{"formula": "CaF2", "sg": "Fm-3m, cubic", "case": "N-for-F substitution (N_F)", "xc": "DFT-r2SCAN", "nearest-neighbour N–Ca distance, charge state -1 [Å]": 2.30, "off-center displacement of N (charge state -1) [Å]": 0.00, "nearest-neighbour N–Ca distance, charge state -2 [Å]": 2.18, "off-center displacement of N (charge state -2) [Å]": 0.00}